Calculated properties

We ran r2SCAN on an In atom (bonded to 6 O; 3.98 Å from the defect) at interstitial H (charge -1; as H on metal; nearest metals Zn at 1.7 Å, In at 1.9 Å, In at 2.7 Å, In at 3.3 Å and Ga at 3.3 Å) in amorphous In-Ga-Zn oxide (In:Ga:Zn = 5:1:3) (remark: such values missed their lab check, which had only other elements; a learned potential made the glass; usually not the lowest form at this charge) and found that its ¹¹⁵In C_Q is 92 MHz and its asymmetry ηQ of the quadrupole coupling tensor is 0.76.
We ran r2SCAN on an In atom (with a share of the trapped electrons; neighbours O at 2.12, 2.13, 2.15 and 2.16 Å; nearest metal In at 2.84 Å; 2.08 Å from the defect) at an O vacancy (charge 0; the missing O was bonded to 3 In; nearest metals In at 1.4 Å, In at 2.1 Å, In at 2.2 Å, Ga at 3.1 Å and Zn at 3.3 Å) in amorphous In-Ga-Zn oxide (In:Ga:Zn = 2:3:1) (remark: such values missed their lab check, which had only other elements; a learned potential made the glass) and found that its ¹¹⁵In C_Q is -166 MHz and its asymmetry ηQ of the quadrupole coupling tensor is 0.72.
When an In atom (bonded to 5 O; 3.12 Å from the defect) at interstitial H (charge -1; as H on metal; nearest metals Zn at 1.9 Å, Ga at 2.0 Å, In at 2.1 Å, In at 3.1 Å and In at 3.1 Å) in amorphous In-Ga-Zn oxide (In:Ga:Zn = 10:1:1) is calculated with LAK on r2SCAN geometries (remark: such values missed their lab check, which had only other elements; a learned potential made the glass; usually not the lowest form at this charge), the ¹¹⁵In C_Q is 282 MHz.
When an In atom (bonded to 5 O; 3.30 Å from the defect) at an O vacancy (charge +2; the missing O was bonded to 2 In and 1 Zn; nearest metals Zn at 2.3 Å, In at 2.5 Å, In at 2.9 Å, Zn at 3.2 Å and In at 3.2 Å) in amorphous indium zinc oxide with an atomic In:Zn ratio of 5:1 is calculated with r2SCAN (remark: such values missed their lab check, which had only other elements; a learned potential made the glass), the ¹¹⁵In C_Q is 125 MHz and the asymmetry ηQ of the quadrupole coupling tensor is 0.86.
When an In atom (bonded to 6 O; 3.69 Å from the defect) at interstitial H (charge -1; as a hydroxyl; nearest metals In at 2.4 Å, In at 2.7 Å, In at 2.7 Å, In at 3.0 Å and Ga at 3.2 Å) in amorphous indium gallium zinc oxide with an atomic ratio of In:Ga:Zn = 3:1:1 is calculated with r2SCAN (remark: such values missed their lab check, which had only other elements; a learned potential made the glass; the structure isn't a minimum in HSE06; it may ionize in a larger cell; metals trap two of the electrons, and in HSE06 such forms are almost never as stable as charge +1), the ¹¹⁵In C_Q is 280 MHz and the asymmetry ηQ of the quadrupole coupling tensor is 0.55.
We ran r2SCAN with semicore states on an In atom (bonded to 6 O at 2.11 to 2.34 Å) in amorphous indium gallium oxide with an atomic In:Ga ratio of 3:1 (quenched, defect-free, sample ID 8) (remark: such values missed their lab check, which had only other elements; a learned potential made the glass) and found that its ¹¹⁵In C_Q is 207 MHz.
We ran LAK on r2SCAN geometries on an In atom (with a share of the trapped electrons; neighbours O at 2.18, 2.20, 2.35 and 2.49 Å; nearest metal In at 2.78 Å; 4.08 Å from the defect) at interstitial H (charge -1; as a hydroxyl; nearest metals Ga at 2.3 Å, Ga at 2.5 Å, Ga at 2.5 Å, Ga at 2.6 Å and In at 3.0 Å) in amorphous indium gallium oxide with an atomic In:Ga ratio of 1:2 (remark: such values missed their lab check, which had only other elements; a learned potential made the glass; metals trap two of the electrons, and in HSE06 such forms are almost never as stable as charge +1; includes a lasting rearrangement of the glass) and found that its ¹¹⁵In C_Q is -357 MHz and its asymmetry ηQ of the quadrupole coupling tensor is 0.37.
When an In atom (bonded to 6 O; 2.56 Å from the defect) at interstitial H (charge -1; as a hydroxyl; nearest metals Ga at 2.3 Å, In at 2.3 Å, In at 2.6 Å, In at 2.9 Å and Ga at 2.9 Å) in amorphous indium gallium zinc oxide with an atomic ratio of In:Ga:Zn = 3:2:1 is calculated with LAK on r2SCAN geometries (remark: such values missed their lab check, which had only other elements; a learned potential made the glass; it may ionize in a larger cell; metals trap two of the electrons, and in HSE06 such forms are almost never as stable as charge +1; the sign means little, as η is near 1), the ¹¹⁵In C_Q is -214 MHz.
When an In atom (bonded to 6 O; 2.70 Å from the defect) at interstitial H (charge +1; as a hydroxyl; nearest metals Ga at 2.4 Å, Zn at 2.6 Å, Zn at 2.7 Å, In at 2.7 Å and Ga at 3.0 Å) in amorphous indium gallium zinc oxide with an atomic ratio of In:Ga:Zn = 2:1:3 is calculated with HSE06 on r2SCAN geometries (remark: such values missed their lab check, which had only other elements; a learned potential made the glass), the ¹¹⁵In C_Q is -201 MHz.
When an In atom (bonded to 6 O; to 5 O without the defect; 2.58 Å from the defect) at interstitial H (charge -1; as a hydroxyl; nearest metals Ga at 2.4 Å, Ga at 2.4 Å, Ga at 2.5 Å, In at 2.6 Å and Ga at 2.8 Å) in amorphous indium gallium zinc oxide with an atomic ratio of In:Ga:Zn = 1:4:1 is calculated with LAK on r2SCAN geometries (remark: such values missed their lab check, which had only other elements; a learned potential made the glass; metals trap two of the electrons, and in HSE06 such forms are almost never as stable as charge +1; includes a lasting rearrangement of the glass), the ¹¹⁵In C_Q is 183 MHz.
We ran r2SCAN with semicore states on an In atom (bonded to 5 O at 2.06 to 2.18 Å) in amorphous indium gallium zinc oxide with an atomic ratio of In:Ga:Zn = 1:3:6 (quenched, defect-free, sample ID 7) (remark: such values missed their lab check, which had only other elements; a learned potential made the glass; the sign means little, as η is near 1) and found that its ¹¹⁵In C_Q is 100 MHz.
When an In atom (bonded to 6 O; to 5 O without the defect; 3.82 Å from the defect) at an O vacancy holding one H (charge +1; as H on metal; the missing O was bonded to 1 In and 3 Zn; nearest metals In at 2.0 Å, Zn at 2.1 Å, Zn at 2.3 Å, Zn at 3.1 Å and Zn at 3.2 Å) in amorphous indium zinc oxide with an atomic In:Zn ratio of 1:5 is calculated with LAK on r2SCAN geometries (remark: such values missed their lab check, which had only other elements; a learned potential made the glass), the ¹¹⁵In C_Q is -141 MHz.
We ran HSE06 on r2SCAN geometries on an In atom (bonded to 5 O; to 4 O without the defect; 2.64 Å from the defect) at interstitial H (charge +1; as a hydroxyl; nearest metals In at 2.6 Å, In at 2.7 Å, In at 3.1 Å, In at 3.3 Å and In at 3.4 Å) in amorphous form of In2O3 (remark: such values missed their lab check, which had only other elements; a learned potential made the glass; includes a lasting rearrangement of the glass) and found that its ¹¹⁵In C_Q is -275 MHz.
When an In atom (bonded to 6 O; 3.61 Å from the defect) at interstitial H (charge -1; as H on metal; nearest metals Ga at 1.6 Å, In at 2.1 Å, Ga at 3.0 Å, Ga at 3.1 Å and Ga at 3.4 Å) in amorphous indium gallium oxide with an atomic In:Ga ratio of 2:1 is calculated with HSE06 on r2SCAN geometries (remark: such values missed their lab check, which had only other elements; a learned potential made the glass; usually not the lowest form at this charge), the ¹¹⁵In C_Q is -187 MHz.
When an In atom (neighbours O at 2.11, 2.15, 2.21 and 2.32 Å; H at 1.80 Å; nearest metal Zn at 3.01 Å; 1.8 Å from the defect) at an O vacancy holding two H (charge 0; as two H on metals; the missing O was bonded to 1 In and 3 Zn; nearest metals Zn at 1.9 Å, Zn at 2.0 Å, In at 2.1 Å, Zn at 2.7 Å and Zn at 2.9 Å) in amorphous indium zinc oxide with an atomic In:Zn ratio of 1:2 is calculated with LAK on r2SCAN geometries (remark: such values missed their lab check, which had only other elements; a learned potential made the glass), the ¹¹⁵In C_Q is -272 MHz and the asymmetry ηQ of the quadrupole coupling tensor is 0.40.
We ran LAK on r2SCAN geometries on an In atom (bonded to 4 O at 2.00 to 2.14 Å) in amorphous In-Zn oxide (In:Zn = 2:1) (defect-free, quenched sample 7) (remark: such values missed their lab check, which had only other elements; a learned potential made the glass) and found that its ¹¹⁵In C_Q is -350 MHz.